Calculated properties

compound; space group; case; functional; remark; result
gas-phase reaction Ta(NEt)I3 → Ta(NEt)I2 + I; -; -; a collision-limit estimate on ωB97M-V//PBE0-D3(BJ); not checked against measurements; "log10 of an upper bound on the high-pressure rate constant in s⁻¹ (200 °C) -16.7; log10 of an upper bound on the high-pressure rate constant in s⁻¹ (300 °C) -10.7; log10 of an upper bound on the high-pressure rate constant in s⁻¹ (400 °C) -6.5"
CuAl2 (copper dialuminide); I4/mcm, No. 140; tungsten incorporated on the copper sublattice; PBEsol; not checked against measurements; "formation energy relative to that of W's most stable site (extreme Cu-rich limit, where a native defect costs no energy) 0.94 eV; formation energy relative to that of W's most stable site (extreme Al-rich limit, where a native defect costs no energy) 0.00 eV; formation energy relative to that of W's most stable site (chemical potentials midway between their two extremes) 0.27 eV"
O(2×2)/Ru(0001) surface with hcp-site O at 1/4 ML coverage; -; "N atom (bonded to 2 C and Si; one of 2 alike) of intact adsorbed SiMe2(NMe2)2, coverage 0.99 per nm²"; r²SCAN on r²SCAN+rVV10 geometries; -; "Bader charge of N (ground state) -1.54 e; Bader charge of N (with the core hole, counting its charge) -1.34 e; adsorbate's gain of Bader electrons with the core hole (which overstates the charge transfer) 0.43"
V_O at the 180° (010) DW in polar o-phase ZrO2 (Pca2_1); -; with the tetragonal pattern reversed and the polar layers in register, which is locally Pbca, charge +2, defect at (0.25, 0.25, 0.25) of the non-polar parent's cell, 4-fold O site, one defect per 54 Å² of wall; r²SCAN+rVV10; "not checked against measurements; uncorrected for its images' field, which can attract the wall"; "binding energy to the wall (positive if they attract) -0.002 eV; size of its energy difference between the two domains 0.000 eV"
In3AlAs4; P-43m, No. 215; carbon interstitial, an ordered alloy; r²SCAN+rVV10 with HSE06 band edges; "a lower state may be missing; spin-orbit coupling matters here, and is left out"; "transition level above valence band (+1/0) 0.63 eV; transition level below conduction band (+1/0) 0.41 eV"
Mo(CO)5 surface species on an MoSi2(112) slab (tetragonal, Si-terminated); -; -; RPBE//rev-vdW-DF2; the same calculation in rev-vdW-DF2 missed its lab check; formation energy (against Mo(s), CH4(g), H2O(g) and H2(g)) 9.77 eV
reaction Ir(acac)* + H* → Ir* + Hacac* on Ir(111); -; Hacac: acetylacetone (enol), acac: acetylacetonate; harmonic transition-state theory on r²SCAN+rVV10//rev-vdW-DF2; "the same calculation in rev-vdW-DF2 missed its lab check on barriers; only an estimate, as no saddle converged"; "log10 of the forward rate constant in s⁻¹ (200 °C, per site at unit coverages) -4.7; log10 of the forward rate constant in s⁻¹ (300 °C, per site at unit coverages) -1.5; log10 of the forward rate constant in s⁻¹ (400 °C, per site at unit coverages) 0.9; log10 of the backward rate constant in s⁻¹ (300 °C, per site at unit coverages) 6.0"
single V adatom on a MoS2 monolayer; -; -; transition-state theory on PBEsol with r²SCAN+rVV10's prefactor; the same calculation in r2SCAN+rVV10 missed its lab check on barriers; "rate per path of hopping in the easiest direction (25 °C) 0.42 s⁻¹; rate per path of hopping in the easiest direction (100 °C) 200 s⁻¹; rate per path of hopping in the easiest direction (250 °C) 220000 s⁻¹; rate per path of hopping in the easiest direction (400 °C) 1.1e+07 s⁻¹"
the aqueous cleavage of the Ti-O bond of Ti(OH)3-OSi(OH)3 (a cluster model of a silicate of Ti) by H2O2 (keeping its O-O bond); -; 3 further explicit waters, etchant at 1 mol/L, a path on which the metal first binds the new group; r²SCAN-D4/SMD//B3LYP-D4; "this method missed its lab check; the change with temperature is unreliable; a lower path may exist; the metal has fewer neighbors than in many solids, so may react far more easily than its film; the metal may hold too few waters; ωB97M-V's barriers on metals are below measured ones; forms with a further bridge, which can be much lower, were left out"; log10 of the Eyring rate per bond in s⁻¹ (80 °C, 1 mol/L of etchant) 6.0
CsCl-type RhIn; -; r2SCAN structure; HSE06 + Boltzmann transport with a constant mean free path; "the same calculation in r2SCAN missed its lab check; the lattice has imaginary phonons at 295 K in one or more functionals; the mean Hall coefficient's sign depends on the scattering that is assumed"; ordinary weak-field Hall coefficient at 295 K (negative if electron-like) -2.20 ×10⁻¹⁰ m³/C
clean cubic TaN(100) in a distorted geometry; -; "surface Ta atom (bonded to 5 N, and to C of the adsorbate; 0.3 Å below the adsorbate-free surface's top heavy atom; one of 2 alike) beside intact adsorbed Mo(CO)6, coverage 0.65 per nm²"; PBEsol ΔSCF on r²SCAN+rVV10 geometries; "its lab check passed, but had no case like this; the thin slab distorts; the surface is metastable, as it has a lower form; the slab is probably too thin, so it may be 0.4 eV off; its calibration, in a metal, may not carry over"; core-level Ta 4f7/2 binding energy (from the Fermi level, calibrated to one measured line) 23.35 eV
amorphous SiO2 with 4.1 OH per nm²; -; band of the twist of CH2 bonded to C and N (2 modes per cell) at the reacting site after the step O-H* + O-Hf(NEtMe)3* → (O)2Hf(NEtMe)2* + HNEtMe (earlier: Hf(NEtMe)4 binds at O-H and loses NEtMe as HNEtMe), 1.5 nm² cell; r²SCAN+rVV10; "such values missed their lab check in r2SCAN+rVV10; one small patch, and a learned potential made the glass; the product may have lower forms"; "harmonic wavenumber of the band's lowest mode 1331 cm-1; harmonic wavenumber of the band's highest mode 1338 cm-1; harmonic wavenumber (as seen by a field normal to the surface) 1338 cm-1; harmonic wavenumber (as seen by a field parallel to the surface) 1333 cm-1"
HfZrO4 (hafnium zirconate); P21, No. 4; boron incorporated on the zirconium sublattice, an ordered alloy, with chemical potentials relative to the elements of 0 eV for B and 0 eV for Zr; r²SCAN with HSE06 band edges; not checked against measurements; "formation energy with Fermi level at valence band top (charge +3) 4.62 eV; formation energy with Fermi level at valence band top (charge +2) 5.54 eV; formation energy with Fermi level at valence band top (charge +1) 6.70 eV; formation energy with Fermi level at valence band top (charge -1) 8.43 eV; formation energy with Fermi level in mid gap 5.58 eV"
the aqueous cleavage of the Si-O bond of SiF3-OSiH3 (a cluster model of SiO2) by HF; -; 3 further explicit waters, etchant at 1 mol/L, associative path; ωB97M-V/SMD//B3LYP-D4; this method missed its lab check; "electronic energy of the third intermediate relative to the separated reactants (adduct) -73.4 kJ/mol; electronic energy of the fourth transition state relative to the separated reactants (Si-O breaks and H transfer) -33.1 kJ/mol; electronic energy of the product complex relative to the separated reactants -70.7 kJ/mol"
one Cu atom filling a single Co vacancy 0.7 Å beneath the Si-terminated (111) facet of CoSi2; -; -; r²SCAN+rVV10 on rescaled rev-vdW-DF2 geometries; "the same calculation in rev-vdW-DF2 missed its lab check on pure metals; the thin clean slab is slightly more stable with its upper planes slid"; "substitution energy (Cu taken from solid Cu, Co returned to ferromagnetic solid Co) 0.70 eV; segregation energy (from the like site 3.8 Å deep, negative if this site is favored) -0.47 eV"
6-atom Mo cluster on clean W2N(001) in the tetragonal β-Mo2N structure type; -; unreacted with the surface; RPBE; "the same calculation in r2SCAN+rVV10 missed its lab check; rests on an intact structure that is metastable against reacting with the surface; the surface is metastable, as it has a lower form"; energy of the heaped or upright form less the flat-lying form -0.14 eV